Computed values

CCCCHCH ring adsorbed on Ru(101̄5)
functional: r²SCAN+rVV10//rev-vdW-DF2
remark: the same calculation in rev-vdW-DF2 missed its lab check
formation energy (against CH4(g) and H2(g)): 6.03 eV

SiFCH3 adsorbed on Si-terminated IrSi(011) (axes b < a < c)
functional: optB88-vdW//rev-vdW-DF2
remark: the same calculation in rev-vdW-DF2 missed its lab check
formation energy (against CH4(g), SiH4(g), HF(g) and H2(g)): -2.51 eV

Mo(CH3C(CH2)(CH3)N)((CH3)3CN) adsorbed on Mo(111)
functional: rev-vdW-DF2
remark: this method missed its lab check
formation energy (against Mo(s), CH4(g), NH3(g) and H2(g)): 2.53 eV

SiN(C(CH₃)(NCH(CH₃)₂))(CH(CH₃)₂) surface species on Cu(111)
functional: RPBE//rev-vdW-DF2
remark: the same calculation in rev-vdW-DF2 missed its lab check
formation energy (against CH4(g), NH3(g), SiH4(g) and H2(g)): 8.96 eV

CFC(O)O/Rh(211) adsorption system
functional: optB88-vdW//rev-vdW-DF2
remark: the same calculation in rev-vdW-DF2 missed its lab check
formation energy (against H2O(g), CH4(g), HF(g) and H2(g)): 3.14 eV

N on O's site in amorphous In-Ga-Zn oxide (In:Ga:Zn = 2:2:1), at an O site originally bonded to Ga at 1.93 Å, In at 2.09 Å, Zn at 2.15 Å, In at 2.15 Å, Fermi level at the conduction band minimum, against ½N2 and ½O2
functional: DD-PBE0
remark: a learned potential made the glass; not checked against measurements, and a related check on crystals missed; one site in one model
formation energy (charge +1): 6.20 eV
formation energy (charge -1): 3.79 eV

C2 adsorbed on the Co/Si-terminated CoSi₂(110) surface
functional: RPBE//rev-vdW-DF2
remark: the same calculation in rev-vdW-DF2 missed its lab check
formation energy (against CH4(g) and H2(g)): 4.38 eV

Mo(HF)N adsorbed on the Mo/N-terminated (001) surface of β-Mo₂N
functional: optB88-vdW//rev-vdW-DF2
remark: the same calculation in rev-vdW-DF2 missed its lab check; some starts fell apart, so it may be short-lived
formation energy (against Mo(s), HF(g), NH3(g) and H2(g)): 0.45 eV

CH₃CH adsorbed on the Al/Co-terminated CoAl(110) surface
functional: r²SCAN+rVV10//rev-vdW-DF2
remark: the same calculation in rev-vdW-DF2 missed its lab check; the slab's lower magnetic state isn't used
formation energy (against CH4(g) and H2(g)): 1.20 eV

cyclo[C(CHCH2)CHCHCHCH] adsorbed on Co(0001)
functional: optB88-vdW//rev-vdW-DF2
remark: the same calculation in rev-vdW-DF2 missed its lab check
formation energy (against CH4(g) and H2(g)): 6.03 eV

an O vacancy near the interface of amorphous Al2O3 on amorphous In3GaZn2O8, 2.8 Å into the amorphous In3GaZn2O8 from interface 2, at a site bonded to 1 Ga + 1 In + 1 Zn, Fermi level at the VBM of amorphous In3GaZn2O8, against O2 molecules
functional: HSE06
remark: one site in one model; includes a wider rearrangement of the stack; not converged with the cell's size; a lower structure may be missing; not checked against measurements
formation energy (charge +2): -1.94 eV

O-site N in amorphous In-Ga mixed oxide ([In]:[Ga] = 2:1), O site with Ga–O = 1.83 Å and In–O = 2.03, 2.11 Å before defect formation, E_F = E_CBM, chemical potentials from ½N₂ and ½O₂
functional: DD-PBE0
remark: a learned potential made the glass; not checked against measurements, and a related check on crystals missed; one site in one model
formation energy (charge +1): 5.63 eV
formation energy (charge -1): 4.04 eV

hydrogen interstitial (H_i) in a-In-Ga-Zn-O with In:Ga:Zn = 1:1:2, mean of 6 sites, hydroxyl O bonded to 2 In + 1 Zn, E_F = E_CBM, relative to ½H₂
functional: HSE06
remark: a learned potential made the glass; not checked against measurements
formation energy (charge +1): -0.62 eV

interstitial O₂ molecule in amorphous In-Ga-Zn oxide (In:Ga:Zn = 3:1:1), void-adjacent site where it sits as triplet O₂ in charge state 0, neither O bonded to a metal, E_F at the CBM, relative to O₂ gas
functional: HISS
remark: a learned potential made the glass; not checked against measurements, and a related check on crystals missed; without dispersion; one site in one model; includes a lasting rearrangement of the glass
formation energy (charge 0): 0.66 eV
formation energy (charge -1): -0.06 eV

B2* on the Ni-terminated δ-Ni₂Si(100) surface (axes b < a < c)
functional: rev-vdW-DF2
remark: this method missed its lab check
formation energy (against BH3(g) and H2(g)): -1.07 eV

nitrogen vacancy (V_N) in the vicinity of the Si₄O₅N₂/Si(001) interface, 1.9 Å deep in amorphous Si₄O₅N₂ measured from interface 2, site bonded to 3 Si atoms, Fermi level at the VBM of Si, N₂ molecules as reservoir
functional: r2SCAN
remark: one site in one model; the defect moves or rebonds away from this site; not checked against measurements
formation energy (charge +1): 3.37 eV

O-site F in amorphous In-Ga mixed oxide ([In]:[Ga] = 1:5), oxygen position formerly bound to four gallium atoms at 1.89, 1.93, 2.06 and 2.28 Å, Fermi level at the bottom of the conduction band, relative to half a molecule each of F₂ and O₂
functional: HISS
remark: a learned potential made the glass; not checked against measurements; one site in one model; includes a lasting rearrangement of the glass
formation energy (charge +1): -0.71 eV
formation energy (charge -1): 0.62 eV

Ti(cyclo[CCHCHCHCH])Cp adsorbed on Al-terminated Al3Ti(110)
functional: optB88-vdW//rev-vdW-DF2
remark: the same calculation in rev-vdW-DF2 missed its lab check
formation energy (against Ti(s), CH4(g) and H2(g)): 9.32 eV

Cl interstitial in amorphous Ga-Zn-O (Ga:Zn = 1:2), site optimized at q = -1 to chloride, Cl bound to Zn neighbors at 2.34 Å, 2.39 Å and 2.55 Å, ε_F at the CBM, Cl chemical potential from ½Cl₂
functional: HSE06 (relaxed in HSE06)
remark: a learned potential made the glass; not checked against measurements; one site in one model
formation energy (charge -1): -1.29 eV

CH3CC adsorbed on Si-terminated C49-TiSi2(021) (axes a < c < b)
functional: r²SCAN+rVV10//rev-vdW-DF2
remark: the same calculation in rev-vdW-DF2 missed its lab check
formation energy (against CH4(g) and H2(g)): 3.48 eV

Mo(N(CH3)2) adsorbed on Si-terminated tetragonal MoSi2(112)
functional: rev-vdW-DF2
remark: this method missed its lab check
formation energy (against Mo(s), CH4(g), NH3(g) and H2(g)): 1.02 eV

Al(EtCp)I adsorbed on Al/Ni-terminated NiAl(110)
functional: rev-vdW-DF2
remark: this method missed its lab check; some starts fell apart, so it may be short-lived
formation energy (against Al(s), CH4(g), HI(g) and H2(g)): 4.23 eV

O interstitial in amorphous Ga-Zn-O (Ga:Zn = 5:1), at a site where it rests at charge 0 as a peroxide ion, with O bonded to Ga at 1.90 Å, Ga at 2.23 Å, Zn at 2.36 Å, and O bonded to Ga at 1.96 Å, Ga at 2.08 Å, Fermi level at the conduction band minimum, against ½O2
functional: HISS
remark: a learned potential made the glass; not checked against measurements, and a related check on crystals missed; one site in one model
formation energy (charge 0): 1.14 eV
formation energy (charge -2): -3.39 eV

CHCHC/Ir(111) adsorption system
functional: rev-vdW-DF2
remark: this method missed its lab check
formation energy (against CH4(g) and H2(g)): 2.91 eV

oxygen interstitial (O_i) in a-InGaZnO₄ quenched at a rate of 3 K/ps, at a site where it rests at charge 0 as a peroxide ion, with O bonded to Ga at 1.89 Å, Zn at 2.01 Å, Ga at 2.27 Å, and O bonded to Ga at 1.96 Å, Zn at 2.26 Å, Fermi level at the conduction band minimum, against ½O2
functional: HSE06
remark: a learned potential made the glass; not checked against measurements, and a related check on crystals missed; a single hole may be bound too weakly; one site in one model
formation energy (charge -1): 0.21 eV

peroxide-type STH defect (q = +2) in a-InGaZnO (In/Ga/Zn = 1/2/1), on atoms within a few Å of an O site at the top of the valence band, originally bonded to Ga at 1.92 Å, Zn at 1.92 Å, Zn at 1.95 Å, In at 2.41 Å, Fermi level at the conduction band minimum, against the perfect film
functional: HSE06
remark: a learned potential made the glass; not checked against measurements, and a related check on crystals missed; one site in one model
formation energy (charge +2): 2.71 eV

interstitial O₂ in amorphous In-Ga-O (In:Ga = 3:1), at a site beside a void where it rests at charge 0 as a triplet O2 molecule, with O bonded to In at 2.64 Å, and O bonded to In at 2.51 Å, In at 2.51 Å, Fermi level at the conduction band minimum, against O2 gas
functional: HSE06 (relaxed in HSE06)
remark: a learned potential made the glass; not checked against measurements, and a related check on crystals missed; without dispersion; one site in one model
formation energy (charge 0): 1.58 eV

O-site N in amorphous Ga-Zn mixed oxide ([Ga]:[Zn] = 1:1), O site, originally CN = 3 with r(O–Ga) = 1.84, 1.89 Å and r(O–Zn) = 1.91 Å, E_C − E_F = 0, w.r.t. ½N₂ and ½O₂
functional: r2SCAN
remark: a learned potential made the glass; not checked against measurements, and a related check on crystals missed; a single hole may be bound too weakly; one site in one model
formation energy (charge 0): 4.16 eV

F on O's site in amorphous Ga2O3, at an O site originally bonded to Ga at 1.79 Å, Ga at 1.86 Å, Ga at 1.98 Å, Fermi level at the conduction band minimum, against ½F2 and ½O2
functional: HISS
remark: a learned potential made the glass; not checked against measurements; one site in one model; the ion has left its site, so it's more like an interstitial near a neutral vacancy
formation energy (charge -1): 0.24 eV

interstitial N₂ in amorphous In-Zn-O (In:Zn = 1:5), at a site beside a void where it rests at charge 0 as an N2 molecule, with N bonded to Zn at 2.26 Å, and N bonded to Zn at 2.44 Å, Fermi level at the conduction band minimum, against N2 gas
functional: DD-PBE0
remark: a learned potential made the glass; not checked against measurements; without dispersion; one site in one model; includes a lasting rearrangement of the glass
formation energy (charge 0): 1.68 eV

ring-C6 adsorbed on Si-terminated MnP-type RhSi(011) (axes b < a < c), ring-C6: a ring of bare carbon atoms
functional: optB88-vdW//rev-vdW-DF2
remark: the same calculation in rev-vdW-DF2 missed its lab check
formation energy (against CH4(g) and H2(g)): 12.69 eV

RuCl₂(CO)₂/RuAl(100) (Al-terminated)
functional: rev-vdW-DF2
remark: this method missed its lab check
formation energy (against Ru(s), CH4(g), H2O(g), HCl(g) and H2(g)): -0.48 eV